First-principles data

formula	case	functional	remark	result
Si(100)-2×1 with each dimer capped by one NH$_{2}$ and one H and all NH$_{2}$ aligned along one side of the row	etch step (*Si)2(*SiH)Si(NH2) + HCl(g) → (*Si)2SiCl(NH2) + *SiH2 (HCl breaking the Si-Si dimer bond), 1.18 nm² surface cell	transition-state theory on HSE06-D3(BJ)//r2SCAN+rVV10	r2SCAN+rVV10 missed its lab check on barriers; a higher saddle may lie on the way	log10 of the reaction rate per free site in s⁻¹ from the gas phase at 1 Torr and 250 °C -3.3; log10 of the reaction rate per free site in s⁻¹ from the gas phase at 1 Torr and 600 °C -0.7
amorphous SiO$_{2}$ with 1.4 free OH per nm²	ligand transfer O* + TaF5 → O-TaF4* + F*, which hands F to a top Si atom (originally bonded to 4 O), 1.45 nm² surface cell	transition-state theory on RPBE//r2SCAN+rVV10	not checked against measurements; a higher saddle may lie on the way; a lower path may exist; one patch of a glass that a learned potential made; the barrier may be largely the molecule's release from another site; the site is in a strained three-membered ring; the surface is metastable, as it has a lower form; this method's largest rise lies between other states	log10 of the reaction rate per free site (s⁻¹) from the gas at 1 Torr and 150 °C -12.6; log10 of the reaction rate per free site (s⁻¹) from the gas at 1 Torr and 250 °C -10.3; log10 of the reaction rate per free site (s⁻¹) from the gas at 1 Torr and 350 °C -8.7; log10 k$_{ads}$→TS (s⁻¹) at 150 °C, adsorbed state as reactant -1.8; log10 k$_{ads}$→TS (s⁻¹) at 250 °C, adsorbed state as reactant 0.8; log10 k$_{ads}$→TS (s⁻¹) at 350 °C, adsorbed state as reactant 2.5